Calculated properties

Formula & Symmetry & Method & SR exact-exchange weight from optimal tuning [%] & Wannier spread Ω of the orbital used for tuning [Å²] \\
\hline
BaZn(CN$_{2}$)$_{2}$ & No. 61 & an optimally tuned hybrid (PBE-based) & 32.5 & 3.74 \\
monoclinic Cu$_{2}$SiS$_{3}$ & - & an optimally tuned hybrid (PBE-based) & 25.3 & 3.09 \\
Mg2GaPN4 & Pmn21 & an optimally tuned hybrid (PBE-based) & 27.9 & 1.31 \\
orthorhombic SrZrO$_{3}$ & No. 62 & an optimally tuned hybrid (PBE-based) & 25.8 & 1.24 \\
monoclinic ZnMoO$_{4}$ & - & an optimally tuned hybrid (PBE-based) & 19.8 & 1.14 \\
ZnBeO2 & I-42d & an optimally tuned hybrid (PBE-based) & 30.4 & 0.93 \\
wurtz-stannite Cu$_{2}$HgSiS$_{4}$ & - & an optimally tuned hybrid (PBE-based) & 26.8 & 0.64 \\
Li2Nb4O11 & C2/c & an optimally tuned hybrid (PBE-based) & 22.0 & 1.18 \\
rock-salt MgSe & - & an optimally tuned hybrid (PBE-based) & 36.9 & 2.35 \\
zirconium tin oxide (ZrSnO$_{4}$) & No. 65 & an optimally tuned hybrid (PBE-based) & 25.2 & 0.95 \\
silver platinum oxide (AgPtO$_{2}$) & No. 10 & an optimally tuned hybrid (PBE-based) & 22.4 & 1.65 \\
Li$_{7}$O$_{2}$BrCl$_{2}$ & No. 139 & an optimally tuned hybrid (PBE-based) & 32.4 & 2.87 \\